Computed values

reactant complex of the gas-phase reaction Ru(C2H5)Cp(CO)2 + Si(O)(OSiH3)2 → Ru(OSi(OSiH3)2(CH2CH3))Cp(CO)2, singlet; second reactant: a molecular model of a silanone, which is an Si=O; surface modeled: silica
functional: ωB97X-D3(BJ)
Ru-C distance (bond that the reaction breaks): 2.13 Å
Ru-C Mayer bond order (bond that the reaction breaks): 0.90
Ru-O distance (bond that the reaction forms): 3.94 Å
Ru-O Mayer bond order (bond that the reaction forms): 0.00
Si-C distance (bond that the reaction forms): 5.41 Å
Si-C Mayer bond order (bond that the reaction forms): 0.00

hexagonal AlN (No. 186), Sn substituting for Al at an a-type threading edge dislocation (TED), Burgers vector 1/3⟨11-20⟩, line along [0001], glide plane (1-100), core structure: 4 ring, one defect per 10.0 Å of line
functional: r2SCAN meta-GGA
remark: not checked against measurements
transition level above the bulk valence band (+1/-1, at the core): 2.21 eV
transition level above the bulk valence band (+1/-1, in the bulk): 3.92 eV

c-BN, C–H complex (C(B)–Hᵢ), charge -2, atom: C with 1 H at 1.03 Å, 2 N at 1.47 Å and 1 B at 1.59 Å, part of the defect
functional: r²SCAN ΔSCF
remark: such values missed their lab check
core-level C 1s binding-energy shift (relative to C on N's site at charge -1): 2.16 eV
initial-state part of the C 1s shift (relative to C on N's site at charge -1): 2.18 eV
final-state (screening) part of the C 1s shift (relative to C on N's site at charge -1): -0.02 eV

reconstructed F-terminated a-SiO₂ surface, one impact of a neutral 25 eV F atom, normal incidence, impact line 0.56 Å from a F atom 1.4 Å below the top and 0.92 Å from a Si atom 2.3 Å below the top, slab at 0 K
functional: r²SCAN molecular dynamics
remark: one trajectory, not a mean; a learned potential made the glass
closest approach of the projectile to any F atom: 1.19 Å
closest approach of the projectile to any O atom: 1.91 Å
closest approach of the projectile to any Si atom: 1.47 Å
greatest recoil energy of any of the slab's O atoms: 11.85 eV
greatest recoil energy of any of the slab's Si atoms: 1.31 eV
greatest recoil energy of any of the slab's F atoms: 17.11 eV

a free-standing (111) film of 5 cation layers cut from non-polar orthorhombic (Pbcn) ZrO2, indexed on a 5.0 × 5.6 × 5.2 Å cell, with 1 HF taken up on each face per 48 Å² cell
functional: PBEsol on r²SCAN+rVV10 geometries
remark: not checked against measurements; the Pbcn crystal isn't quite a minimum; it may have no barrier to the lower form; sensitive to the arrangement of H; only metastable
magnitude of the difference between its faces' vacuum levels: 0.52 eV

reaction Al(CH3CH(CH2)CH3)(dmap)* → Al(dmap)* + CH3CH(CH2)CH3* on Al-terminated NiAl(100), dmap: 1-dimethylamino-2-propoxide
functional: RPBE//rev-vdW-DF2
remark: this method puts whole depositions too far uphill
reaction energy (each species adsorbed separately): -0.39 eV

rhombohedral LaAlO₃, H interstitial defect (Hᵢ), M_tot = 1 μ_B at q = 0, M_tot = 0 μ_B at q = -1
functional: HISS
remark: one charge is never the lowest (negative U); such values missed their lab check
relaxation energy (charge 0, from the geometry of charge -1): 1.48 eV
relaxation energy (charge -1, from the geometry of charge 0): 2.23 eV

ionization of [Pd(C₂O₄)(H₂O)₂] in water to its conjugate base [Pd(C₂O₄)(OH)(H₂O)]⁻ and H⁺, ligand, in any protonation state: oxalate
functional: r²SCAN-D4/SMD//B3LYP-D4 with no outer waters and a literature proton hydration energy
remark: the same calculation in ωB97M-V/SMD missed its lab check; the method's mean absolute error on like measurements is 4.0 log units
pKa at 25 °C: 5.1

amorphous In-Ga-Zn-O (In:Ga:Zn = 4:2:3), O atom (bonded to 3 In; to 3 In and 1 Zn without the defect; 2.91 Å from the defect) at interstitial H (charge -1; as a hydroxyl; nearest metals Zn at 2.4 Å, In at 2.7 Å, In at 2.8 Å, In at 2.8 Å and Ga at 3.4 Å)
functional: r2SCAN meta-GGA
remark: such values missed their lab check; a learned potential made the glass; it may ionize in a larger cell; metals trap two of the electrons, and in HSE06 such forms are almost never as stable as charge +1; includes a lasting rearrangement of the glass
quadrupole coupling C_Q of ¹⁷O: 3.89 MHz
field-gradient asymmetry η: 0.88

W2C (P-31m), interstitial Cl, under 1 bar of Cl2, if no compound forms
functional: r²SCAN+rVV10 on rescaled r²SCAN geometries
remark: not checked against measurements
log10 of the solubility in Cl atoms per host atom (100 °C): -74.7
log10 of the solubility in Cl atoms per host atom (400 °C): -43.9
log10 of the solubility in Cl atoms per host atom (800 °C): -29.5

amorphous In-Ga-Zn oxide (In:Ga:Zn = 3:1:1), O atom (bonded to 2 In and 1 Ga; 3.73 Å from the defect) at an O vacancy (charge +2; the missing O was bonded to 2 In and 1 Ga; nearest metals Ga at 1.7 Å, In at 2.1 Å, In at 2.3 Å, In at 3.2 Å and Ga at 3.3 Å)
functional: LAK on r²SCAN geometries
remark: such values missed their lab check; a learned potential made the glass
quadrupole coupling C_Q of ¹⁷O: 5.35 MHz

amorphous indium-gallium oxide (2:1 In:Ga), O atom (bonded to 2 In and 2 Ga; 3.97 Å from the defect) at an O vacancy holding one H (charge -1; as H on metal; the missing O was bonded to 2 In and 1 Ga; nearest metals Ga at 1.9 Å, In at 2.1 Å, In at 2.3 Å, In at 3.2 Å and Ga at 3.3 Å)
functional: LAK on r²SCAN geometries
remark: such values missed their lab check; a learned potential made the glass; metals trap two of the electrons, and in HSE06 such forms are almost never as stable as charge +1
quadrupole coupling C_Q of ¹⁷O: -1.76 MHz

amorphous In-Ga-Zn oxide (In:Ga:Zn = 3:2:1), O atom (bonded to 2 In and 2 Ga; 2.73 Å from the defect) at an O vacancy holding two H (charge +2; as one H on metal and a hydroxyl; the missing O was bonded to 2 In, 1 Ga and 1 Zn; nearest metals Zn at 1.8 Å, Ga at 1.9 Å, In at 2.8 Å, In at 2.8 Å and In at 3.2 Å)
functional: r2SCAN meta-GGA
remark: such values missed their lab check; a learned potential made the glass
quadrupole coupling C_Q of ¹⁷O: -2.56 MHz
field-gradient asymmetry η: 0.49

bare Cu2O(111), surface O atom (bonded to 3 Cu, and to Hf of the adsorbate; 0.1 Å above the adsorbate-free surface's top heavy atom) beside reacted Hf(MeCp)2Me(OMe) (split into C13H17HfO (on O) and CH3 (on Cu)), coverage 0.81 per nm²
functional: r²SCAN on r²SCAN+rVV10 geometries
remark: another termination may be more stable; the surface is metastable, as it has a lower form; includes a rearrangement of the slab; other products may be lower
Bader charge of O (ground state): -1.19 e
Bader charge of O (with the core hole, counting its charge): -0.78 e

amorphous As₂Se₃ network, reaction As-As + HCl → As-Cl + H-As of one molecule with one As-As bond, one 2.52 Å bond taken as representative, with the attacked As bonded to 2 Se and 1 As and the leaving As bonded to 2 Se and 1 As at angles of 93° and 106° to the bond
functional: r²SCAN+rVV10
remark: a learned potential made the glass; other bonds change too; the highest of 4 saddles; rough, as the saddle's unstable mode wasn't resolved
zero-point correction to the transition-state energy (relative to the free gas and the empty glass): -0.01 eV

the reaction Si2H6* → 2 SiH3* on Si-terminated tetragonal MoSi2(112) precovered with 4.8 Cl per nm², 1.24 nm² cell
functional: RPBE//rev-vdW-DF2
remark: the surface itself rearranges; the layer rearranges into a higher form than its reference, and a lower one may exist; DFT didn't follow the whole path; further bonds break past the saddle; the reactant is unbound in this method, so this means little
activation barrier from the adsorbed reactant: 1.51 eV

bare tetragonal W₂N(001), of the β-Mo₂N type, ordered monolayer of the amine C8H19N (R-NH2 → RNH2*, R = octyl), areal density 5.46 nm⁻², 1-molecule supercell
functional: r²SCAN+rVV10 on rev-vdW-DF2 geometries
remark: not checked against measurements; the uncoated surface has a lower, rebuilt form
reaction energy per molecule (from the uncoated surface and the gas, negative if favourable): -1.97 eV

amorphous In-Ga-Zn oxide (In:Ga:Zn = 2:3:1), Ga atom (bonded to 5 O and 1 H; to 6 O without the defect; 2.16 Å from the defect) at an O vacancy holding one H (charge +1; as H on metal; the missing O was bonded to 2 In and 2 Ga; nearest metals Ga at 1.9 Å, Ga at 2.2 Å, In at 2.4 Å, In at 2.4 Å and Zn at 3.5 Å)
functional: LAK on r²SCAN geometries
remark: such values missed their lab check; a learned potential made the glass
quadrupole coupling C_Q of ⁷¹Ga: 16.9 MHz

conversion of adsorbed PtF₆ and adsorbed boron into adsorbed PtF₅ and adsorbed BF on Pt(111)
functional: RPBE//rev-vdW-DF2
remark: this method puts whole depositions too far uphill
reaction energy (each species adsorbed separately): -2.82 eV

single Ru adatom on a bare TiO₂ anatase (101) slab
functional: GGA-PBEsol
remark: the same calculation in r2SCAN+rVV10 missed its lab check on metal adatoms; it lies within the top layers, so is no ordinary adatom
adsorption energy from the free atom (negative if bound): -4.466 eV

NH₂NH adsorbed on the Mo(321) surface precovered with 9.0 × 10^14 CO/cm², simulation cell of 1.11 nm² in the surface plane
functional: r²SCAN+rVV10//rev-vdW-DF2
remark: the same calculation in rev-vdW-DF2 missed its lab check on clean surfaces; the layer rearranges into a higher form than its reference, and a lower one may exist; the layer has a lower arrangement that the search missed; the search may have missed a lower arrangement of the layer
formation energy (against NH3(g) and H2(g)): -0.19 eV
change in adsorption energy from the clean surface (positive if weaker): 0.16 eV

H at an interstitial site in amorphous In-Ga-Sn oxide (In:Ga:Sn = 4:1:1 at. ratio), sample #4 (155 atoms), Fermi level at the CBM, relative to ½H₂
functional: HSE06 (relaxed in HSE06)
remark: a learned potential made the glass; not checked against measurements
formation energy at the most stable site (charge +1): -1.60 eV
formation energy at the most stable site (charge -1, counting only the hydride at -1): 0.93 eV

vacuum-separated Hf₀.₅Zr₀.₅O₂ (111) slab containing 5 cation planes and constructed from the non-centrosymmetric orthorhombic structure (space group Pca2_1), P ∥ c, alt. Hf/Zr planes, O swapped for 2 F on both sides, 4× per side per 45 Å²
functional: LDA on r²SCAN+rVV10 geometries
remark: not checked against measurements
vacuum level at the polarization's positive face minus that at its negative face: -0.45 eV

otherwise clean Si(001)-2×1, reaction I* + H* → HI(g) (recombinative desorption) at neighbouring atoms of two dimers in one row (Si-I and Ge-H), 2.36 nm² cell
functional: r²SCAN+rVV10
remark: a state with two lone dangling bonds may have a lower, spin-polarized form; its k-points omit Γ, so the gap may be too wide
highest occupied level of the slab (after the step, with any gaseous product gone, relative to vacuum): -5.34 eV
lowest unoccupied level of the slab (after the step, with any gaseous product gone, relative to vacuum): -4.75 eV

Mg,Ta-codoped polar orthorhombic ZrO₂ (Pca2₁) with 6.25% Mg and 12.5% Ta on the cation sites, 0 GPa, one Zr₂₆Ta₄Mg₂O₆₄ quasirandom supercell, spatially uniform +P to −P switching, tetragonal pathway
functional: r²SCAN+rVV10
remark: this method missed its lab check; real films switch at far lower fields
intrinsic coercive field from the path's steepest slope (forward): 8.4 MV/cm
intrinsic coercive field from the path's steepest slope (backward): 10.6 MV/cm

substitutional Mo on the Si site at the Si-terminated CoSi₂(111)/N-terminated WC-type TaN(0001) coincidence interface, substituting on the most open Si site, one solute atom per 0.86 nm², matched at 7:12 surface cells, rotated by 10.9°, TaN strained by -2.2% and -2.2%
functional: r2SCAN meta-GGA
remark: not checked against measurements; an idealized interface, with no sites tried inside the TaN; a lower structure may exist; the clean interface may be only metastable
segregation energy from a substitutional site in bulk CoSi2 (negative if bound): 0.27 eV

the gas-phase protolysis Ti(CH3)2Cp2 + CH3OH → Ti(CH3O)(CH3)2Cp + CpH
functional: PW6B95-D3(BJ)//ωB97X-D3(BJ)
remark: the same calculation in ωB97M-V missed its lab check on transition metals' reaction enthalpies
reaction enthalpy at 298 K: 6.8 kJ/mol

amorphous In-Ga-Zn-O (In:Ga:Zn = 10:1:1), O atom (bonded to 2 In and 1 Zn; to 3 In and 1 Zn without the defect; 3.59 Å from the defect) at interstitial H (charge -1; as a hydroxyl; nearest metals In at 2.5 Å, In at 2.6 Å, In at 2.7 Å, In at 2.7 Å and In at 3.0 Å)
functional: r2SCAN meta-GGA
remark: such values missed their lab check; a learned potential made the glass; it may ionize in a larger cell; metals trap two of the electrons, and in HSE06 such forms are almost never as stable as charge +1; includes a lasting rearrangement of the glass
quadrupole coupling C_Q of ¹⁷O: 1.76 MHz
field-gradient asymmetry η: 0.79

tetragonal Os₂Al₃ (No. 139), suspended (110)-oriented film, 2.2 nm in thickness,, 10-monolayer film, J ∥ [11̄0], 300 K
functional: PBEsol + non-self-consistent spin-orbit coupling on rescaled r²SCAN geometries
remark: not checked against measurements
ballistic conductance per width: 13.1 G₀/nm
ballistic conductance per cross-sectional area: 0.464 ×10¹⁵ S/m²
ratio to the bulk's ballistic conductance per area: 0.837
ratio to the bulk's conductivity (at the same constant relaxation time): 0.470

gaseous RuCpH(CO), name: carbonyl(cyclopentadienyl)hydridoruthenium
functional: G0W0@ωB97X-D3(BJ)//ωB97X-D3(BJ)
remark: not checked against measurements
binding energy of occupied level 13 (counted from the highest, with levels of like energy grouped): 18.5 eV
binding energy of occupied level 14 (counted from the highest, with levels of like energy grouped): 23.1 eV
binding energy of occupied level 15 (counted from the highest, with levels of like energy grouped): 27.4 eV
binding energy of occupied level 16 (counted from the highest, with levels of like energy grouped): 33.8 eV

cubic ordered In₀.₂₅Al₀.₇₅As (No. 215), Ir dopant on an Al site (IrAl), ordered alloy, under the most favorable growth conditions for the defect, Δμ_Ir = -1.11 eV and Δμ_Al = -0.96 eV relative to the elemental phases
functional: r²SCAN with HSE06 band edges
remark: the defect may not keep this charge in a larger cell; not checked against measurements
formation energy with Fermi level at valence band top (charge +3): 2.89 eV

Hf at the Si site near the interface of orthorhombic Hf₀.₅Zr₀.₅O₂(100) on a-SiO₂, 1.2 Å from interface 2 in a-SiO₂, coordinated by 4 O
functional: HSE06 hybrid DFT
remark: one site in one model; a metastable level; its rebonding leaves an atom further out short of a bond; this method missed its lab check; includes rebonding
vertical level above valence band of orthorhombic Hf0.5Zr0.5O2 (charge +1 to 0): 2.76 eV
relaxation energy after the vertical transition (charge +1 to 0): 1.93 eV
mass-weighted displacement ΔQ between the charge states (+1/0): 8.4 amu^½ Å